C₃Nb₂Ti (Immm, #71) was studied in anisotropic Eliashberg theory in r2SCAN, where its Tc (anisotropic Eliashberg, r2SCAN, any SOC correction included) equals 7.6 K.
Within anisotropic Eliashberg theory in r2SCAN, NiBe6 (R-3) (spin-orbit: if heavy) is found to have a Tc (anisotropic Eliashberg, r2SCAN, any SOC correction included) of 3.1 K.
Ba2ZnGa7 (P-4m2) was studied in anisotropic Eliashberg theory in r2SCAN, where its Tc (anisotropic Eliashberg, r2SCAN, any SOC correction included) equals 0.1 K.
AgBa₂O₄ (I4/mmm, #139) (spin-orbit: if heavy) was studied in anisotropic Eliashberg theory in r2SCAN, where its Tc (anisotropic Eliashberg, r2SCAN, any SOC correction included) equals 0.0 K.
AlB2-type B₂Nb (P6/mmm, #191) was studied in anisotropic Eliashberg theory in r2SCAN, where its Tc (anisotropic Eliashberg, r2SCAN, any SOC correction included) equals 13.1 K.
Ba₉O₈ (I4/mmm, #139) (spin-orbit: if heavy) was studied in anisotropic Eliashberg theory in r2SCAN, where its Tc (anisotropic Eliashberg, r2SCAN, any SOC correction included) equals 0.0 K.
Within anisotropic Eliashberg theory in r2SCAN, CaB2 (P6/mmm) (spin-orbit: if heavy) is found to have a Tc (anisotropic Eliashberg, r2SCAN, any SOC correction included) of 68.8 K.
Within anisotropic Eliashberg theory in r2SCAN, C₃Ti₂V (P6₃/mmc, #194) (spin-orbit: if heavy) is found to have a Tc (anisotropic Eliashberg, r2SCAN, any SOC correction included) of 35.6 K.
Within anisotropic Eliashberg theory in r2SCAN, antiperovskite BInSc₃ (Pm3̄m, #221) (spin-orbit: if heavy) is found to have a Tc (anisotropic Eliashberg, r2SCAN, any SOC correction included) of 3.9 K.
C₄TiV₃ (R3̄m, #166) (spin-orbit: if heavy) was studied in anisotropic Eliashberg theory in r2SCAN, where its Tc (anisotropic Eliashberg, r2SCAN, any SOC correction included) equals 16.7 K.